DFT results

Ta3Ir2PdGaAlIn in Pm
functional: LDA
density of states N(E) averaged over approximately E_F ± 0.4 eV: 0.506 states/eV per atom

ScPdGa in P-6m2, (11-20)-oriented surface, 13.1 Å thick film
functional: r2SCAN
surface energy γ: 1.64 J/m2

ordered Ta0.125Nb0.875 in I4/mmm, V_Ta×, in the tantalum-rich limit, using a cell of 32 atoms
functional: PBEsol
formation enthalpy: 2.95 eV

TiTa2V3C3 in P3m1, Mn_V (site 1 of 3), site fraction 1/12
functional: HSE06
density of states N(E) averaged over approximately E_F ± 0.4 eV: 0.319 states/eV per atom
spin polarization near E_F: -4.45 %
net μ_spin per cell: 2.12 Bohr magnetons
maximum local spin moment: 3.476 Bohr magnetons